Simulation summary

We ran r2SCAN+D4 on AlBr5Sb2Se2 (space group #2) and found that its magnetic moment per atom is 0.00 Bohr magnetons per atom.

We ran r²SCAN on B2NiZnZr2 (space group #38) and found that its volume is 12.9 A^3/atom.

We ran r2SCAN+rVV10 with independent particles and G0W0's gap, at long wavelengths on BClN2Sr2 (space group #62) (gap: G0W0, wavelength: 589, thickness: 500) and found that its static refractive index in the independent-particle approximation is 1.80 and its Δn(ω→0) in the IPA is 0.116.

We ran r2SCAN+rVV10 on Sc2Se4Zn (space group #227) and found that its magnetic moment per atom is 0.00 Bohr magnetons per atom.

We ran r²SCAN on Cu5Ge3La (space group #63) and found that its magnetic moment per atom is 0.00 Bohr magnetons per atom.

When Cd2N3Ti4 (space group #164) is calculated with r²SCAN, the shear modulus μ is 80 GPa.

We ran HSE on Br2N2Se2Zr3 (space group #12) and found that its calculated minimum direct band gap is 1.41 eV.

We ran GGA-PBE on Heusler Ag2InLi and found that its ΔEf is -0.22 eV/atom.

We ran r²SCAN on Ga9Ni11 (space group #83) and found that its magnetic moment per atom is 0.00 Bohr magnetons per atom.

We ran GGA-PBE on VMn2SiB4 (space group Pmmm) and found that its volume is 8.4 A^3/atom.

When Li3O10V7 (space group #1) is calculated with r2SCAN+U, the maximum atomic magnetic moment μ_max is 1.98 μB and the FM stabilisation energy against the most favourable competing order is -182 meV per magnetic atom.

When Ag2BiSe4Y (space group #166) (temperature: 200) is calculated with Boltzmann equation in PET-MAD, on a structure that the potential relaxed and DFT didn't, the relative coherence contribution to the lattice thermal conductivity at 200 K (BTE, machine-learned potential) is 35 %, the four-phonon scattering fraction for heat-carrying phonons at 200 K (BTE, MLIP) is 17 % and the κ-weighted median phonon MFP (MLIP, BTE, 200 K) is 2.2 nm.

We ran r2SCAN+rVV10 on AgIn2NaS4 (space group #166) and found that its ΔEf is -0.83 eV/atom.

We ran GGA-PBE on BN2Ti2V (space group #63) (ISPIN = 1) and found that its ρ_calc is 5.43 g cm⁻³, its crystal binding energy relative to isolated atoms is 6.89 eV/atom and its D(EF) is 0.37 per eV per atom.

When Ga2NdNi (space group #65) is calculated with GGA-PBE, the bulk modulus is 89 GPa.

We ran HSE on cristobalite-like GeSe2 (space group #122) and found that its calculated minimum direct band gap is 2.71 eV. As measured, GeSe2 (P21/c) has a band gap of 2.5 eV (crystalline).

When Co5Pd (space group #189) is calculated with r²SCAN, the maximum atomic magnetic moment μ_max is 1.98 μB, the magnetisation μ0M is 1.60 T, the abs((N_↑ − N_↓)/(N_↑ + N_↓)) at EF is 70 % and the FM stabilisation energy against the most favourable competing order is 163 meV per magnetic atom.

When K2O4S (space group #186) is calculated with HSE, the calculated band gap is 6.39 eV.

We ran GGA-PBE on K2O2 (space group #142) and found that its magnetic moment per atom is 0.00 Bohr magnetons per atom.

When Gd6Co2Sn (space group Immm) is calculated with GGA-PBE, the ΔEf is -0.31 eV/atom.

We ran r2SCAN+U on Fe7Ge4O16 (space group #10) and found that its volume is 10.8 A^3/atom.

When N6ReTaY2 (space group #146) is calculated with r²SCAN, the ΔEf is -1.17 eV/atom.

We ran r²SCAN on CsLi2N12Na (space group #5) and found that its calculated minimum direct band gap is 4.83 eV.

We ran r²SCAN on Ba3Lu2O6 (space group #167) and found that its r2SCAN electronic dielectric constant is 4.01.

We ran r²SCAN on In2P2Sr (space group #194) and found that its calculated band gap is 0.73 eV.

When CsF4Re (space group #140) is calculated with r2SCAN+rVV10, the volume is 19.8 A^3/atom.

When I2NbO4Ta (space group #11) is calculated with r²SCAN, the magnetic moment per atom is 0.00 Bohr magnetons per atom.

We ran rev-vdW-DF2 on OsSiW (space group #216) and found that its magnetic moment per atom is 0.00 Bohr magnetons per atom.

When palmierite-type Ba3Nb2O8 is calculated with GGA-PBE, the calculated band gap is 4.59 eV.

When LiTe2Y (space group #164) is calculated with HSE, the calculated band gap is 1.63 eV.

When BiLaRh (space group #216) is calculated with r²SCAN, the magnetic moment per atom is 0.12 Bohr magnetons per atom.

We ran r2SCAN+D4 on N2O3S5 (space group #1) (ISPIN = 1) and found that its volume is 19.2 A^3/atom.